First-principles data

Ni8N (Fm-3m), Fe dopant on a Ni site (13-fold site), 1 out of 32 by r²SCAN -> substitution energy -0.41 eV
Mo5Si3 (C2/c), Ga dopant on a Si site (next to 8 Mo and 2 Si), 1 out of 12 by r²SCAN -> substitution energy 0.71 eV
BaIrNiZn (R3m), Ga substituting for Zn, 1 in 8 by GGA-PBEsol -> substitution energy -0.53 eV
X2-Y2SiO5 (C2/c), Sr dopant on an Y site (6-fold site), 1 out of 8 by r²SCAN -> substitution energy 4.50 eV
SnZn8Cu4 (C2/m), Hg dopant on a Zn site (14-fold site), 1 out of 16 by r²SCAN+SOC -> substitution energy 0.31 eV
ordered Hf0.75Ti0.25O2 (Pm), La dopant on a Hf site (site 3 of 3), 1 out of 12 by WC (remark: doubtful: it includes the strain energy of another functional's geometry) -> substitution energy 4.03 eV
ordered Y3In0.75Al0.25 (P4/mmm), Tl dopant on an In site (site 2 of 2), 1 out of 6 by TM (remark: doubtful: it includes the strain energy of another functional's geometry) -> substitution energy 0.35 eV
Al5Mo (R-3c), Cu dopant on a Mo site, 1 out of 8 by GGA-PBEsol -> substitution energy 2.30 eV
ordered Mg0.25Cd0.75Te (P-43m), Bi dopant on a Te site, 1 out of 16 by r²SCAN+D3(BJ) -> substitution energy 2.37 eV
Ni3PdPt4Ge8 (Cm), Cu dopant on a Ni site (site 3 of 3), 1 out of 6 by SOGGA (remark: doubtful: it includes the strain energy of another functional's geometry) -> substitution energy 1.01 eV
stibnite Sb2S3 (Pnma), In substituting for Sb (5-fold site), 1 in 16 by r²SCAN+D3(BJ) -> substitution energy -0.58 eV
Cu2GeS3 (Imm2), Au dopant on a Ge site, 1 out of 5 by HSE (remark: doubtful: it includes the strain energy of another functional's geometry) -> substitution energy 2.56 eV